aqueous-phase rupture of the Mo–N linkage in MoO$_{2}$(OH)-NHMoO$_{2}$OH, a molecular model of surface-oxidised molybdenum nitride, by water alone, 3 further explicit waters, in pure water, hydrolysis
functional: PBE0-D3(BJ)/SMD//B3LYP-D4
remark: this method missed its lab check; the metal has fewer neighbors than in many solids, so may react far more easily than its film; the metal may hold too few waters; ωB97M-V's barriers on metals are below measured ones; forms with a further bridge, which can be much lower, were left out
Gibbs energy barrier at 25 °C (largest rise from the reactants or any minimum reached first): 2.4 kJ/mol
log10 of the Eyring rate per bond in s⁻¹ (25 °C, in pure water): 12.4

Ti(CH$_{3}$)Cl$_{3}$(g) + 2 SiH$_{4}$(g) = TiSi$_{2}$(s) + 2 H$_{2}$(g) + CH$_{4}$(g) + 3 HCl(g)
functional: ωB97M(2) with measured sublimation enthalpies and rev-vdW-DF2's formation energy of the solid
remark: the same calculation in ωB97M-V missed its lab check
reaction enthalpy at 298 K: 0.33 eV